[r2SCAN] PbTeO4 (lead tellurate) [C2/c]: elastic tensor component C44 = 124 GPa, elastic tensor component C55 = 71.9 GPa, elastic tensor component C66 = 59.1 GPa, elastic tensor component C15 = -13.0 GPa, elastic tensor component C25 = -0.1 GPa, elastic tensor component C35 = -41.6 GPa
[r2SCAN+U] Li4MnIrO6 [C2]: conduction-band effective mass along b = 3.0 m_0, electron effective mass along a direction 10° from [101] = 13 m_0, electron effective mass along a direction 11° from [10−1] = 20 m_0
[r2SCAN+rVV10] HfAgNaTe3 [P21/m]: energy above the convex hull = 0.0 meV per atom, E_coh per atom = 3.90 eV/atom, density = 6.90 g cm⁻³, DFT+SOC formation energy = -0.810 eV/atom
[r2SCAN+rVV10] BiYK2Te4 [P2/m]: Bader volume averaged over K sites = 22.5 Å^3, Bader volume averaged over Y sites = 16.7 Å^3, Bader volume averaged over Bi sites = 26.3 Å^3, Bader volume averaged over Te sites = 49.4 Å^3
[r2SCAN] Cu6InGe [Pmm2]: reflectivity for light of wavelength 450 nm = 58 %, reflectivity for light of wavelength 550 nm = 49 %, reflectivity for light of wavelength 633 nm = 59 %, reflectivity for light of wavelength 650 nm = 65 %
[r2SCAN+rVV10] C4H4N4O [P21/c]: distance between the nearest carbon and hydrogen atoms = 1.09 Å, distance between the nearest carbon and nitrogen atoms = 1.15 Å, distance between the nearest oxygen and nitrogen atoms = 1.23 Å, shortest N–N bond length = 1.32 Å
[r2SCAN] Ta3Hf3N [Fd-3m]: unscreened Drude ħω_p = 2.08 eV, first (lowest) plasmon energy = 20.74 eV, solar energy absorption of an opaque layer = 40 %, VLT (10 nm film) = 23 %, mean imaginary part of the interband dielectric function from 800 to 2500 nm = 53
[r2SCAN] Ca8AsP5 [I-4]: average Ca Bader charge = 1.40 e, average As Bader charge = -1.78 e, average P Bader charge = -1.89 e